Task: estimate the r2SCAN+rVV10 result for Y2Se3 in Fddd.
Answer: formation energy -2.19 eV per atom

Q: What does r2SCAN+rVV10 give for Pb2HgO2Cl2 in C2/m?
A: The formation energy is -1.21 eV per atom.

Q: What does r2SCAN meta-GGA give for Pb2(BO3)Br in P321?
A: The formation energy is -1.79 eV per atom.

Task: estimate the r2SCAN+U result for Cu2NiO4 in I41/a.
Answer: formation energy -0.78 eV per atom

Task: estimate the r2SCAN+U result for SrMn3(P2O7)2 in P21/c.
Answer: formation energy -2.63 eV per atom

Task: estimate the r2SCAN meta-GGA result for ordered Mg0.5Cd0.5S in Cm.
Answer: formation energy -1.23 eV per atom